transition-state theory on rev-vdW-DF2//r²SCAN+rVV10 predicts that the reaction Mo(CO)6 → MoC6O6* (in which the surface's O-H bond parts) on hydroxylated monoclinic HfO2(-111), with 2.3 terminal OH and 2.3 bridging OH per nm² (1.31 nm² cell, gas at 10 Pa) (remark: this method missed its lab check on sticking probabilities) has an activation energy for reaction out of the adsorbed state from the Arrhenius equation at 250 °C of 0.56 eV, a lg(k/s⁻¹) for the reaction starting from the adsorbed state, 250 °C of 6.4, a common logarithm of the rate coefficient for the reverse process (per second) at 250 °C of 7.0 and a log10 of the forward rate per site in s⁻¹ at 250 °C, ignoring the reverse reaction of -2.0.